TiMoN [I-4m2, tetragonal], -0.8% biaxial strain in the (001) plane
functional: r²SCAN
strain along the (001) plane normal: 0.826 %

germanium(IV) sulfide (GeS2) [P42/nmc, tetragonal], -3% biaxial strain in the (001) plane
functional: PBE+D3(BJ)
strain along the (001) plane normal: 2.728 %

Rh3PtNi2Al6 [P4mm], -0.75% biaxial strain in the (001) plane
functional: r²SCAN
strain along the (001) plane normal: 1.235 %

CaMgTa2N4 [I-4m2, tetragonal], -1.5% biaxial strain in the (001) plane
functional: GGA-PBE
strain along the (001) plane normal: 0.652 %

CuAgAl2Se4 [I-4, tetragonal], +2% biaxial strain in the (001) plane
functional: GGA-PBEsol
strain along the (001) plane normal: -2.739 %

Sr2AsH [P4/mmm, tetragonal], -2% biaxial strain in the (001) plane
functional: GGA-PBE
strain along the (001) plane normal: 0.421 %

monoclinic GaAlO3 [C2/m], -0.75% biaxial strain in the (001) plane
functional: GGA-PBEsol
remark: doubtful
strain along the (001) plane normal: 0.464 %

WSe3 [P4/ncc], -3% biaxial strain in the (001) plane
functional: PBE+D3(BJ)
strain along the (001) plane normal: 4.233 %

FePtNi6 [P4/mmm], -3% biaxial strain in the (001) plane
functional: GGA-PBEsol
strain along the (001) plane normal: 3.454 %

strontium metaniobate (SrNb2O6) [P4/mmm, tetragonal], +1.5% biaxial strain in the (001) plane
functional: GGA-PBEsol
strain along the (001) plane normal: -0.755 %

BaPd2PSb [P4mm], -1% biaxial strain in the (001) plane
functional: GGA-PBE
strain along the (001) plane normal: 1.125 %

NbVO5 [Cm], +1.6% biaxial strain in the (001) plane
functional: GGA-PBEsol
strain along the (001) plane normal: -1.403 %

ordered Hf0.5Zr0.5N [P4/mmm, tetragonal], +0.8% biaxial strain in the (001) plane
functional: GGA-PBEsol
strain along the (001) plane normal: -0.342 %

Na2TaNbO6 [P4/mmm, tetragonal], -2% biaxial strain in the (001) plane
functional: GGA-PBE
strain along the (001) plane normal: 0.707 %

ordered Sc0.5Al0.5N [P4/mmm, tetragonal], +2% biaxial strain in the (001) plane
functional: GGA-PBE
strain along the (001) plane normal: -1.341 %

NiCu4Zn5 [P4/mmm, tetragonal], +1.6% biaxial strain in the (001) plane
functional: GGA-PBE
strain along the (001) plane normal: -2.815 %

Mg5Cd2O7 [I4/mmm, tetragonal], +3% biaxial strain in the (001) plane
functional: GGA-PBE
strain along the (001) plane normal: -2.421 %

Fe2Co2PtNi [P4mm, tetragonal], +2.4% biaxial strain in the (001) plane
functional: GGA-PBE
strain along the (001) plane normal: -3.335 %

ordered Sn0.5Ge0.5O2 [I41md, tetragonal], +3% biaxial strain in the (001) plane
functional: GGA-PBEsol
strain along the (001) plane normal: -1.669 %

CuSnO2 [P4mm, tetragonal], +0.5% biaxial strain in the (001) plane
functional: rev-vdW-DF2
strain along the (001) plane normal: -1.058 %

TiSi2C3 [I-4m2, tetragonal], -2% biaxial strain in the (001) plane
functional: GGA-PBE
strain along the (001) plane normal: 1.573 %

argutite (germanium oxide), +0.5% biaxial strain in the (001) plane
functional: GGA-PBEsol
strain along the (001) plane normal: -0.319 %

HfTiVN3 [I4mm], +1% biaxial strain in the (001) plane
functional: GGA-PBEsol
strain along the (001) plane normal: -0.467 %

Sr3GaNbO7 [I4mm, tetragonal], +2% biaxial strain in the (001) plane
functional: GGA-PBEsol
strain along the (001) plane normal: -2.029 %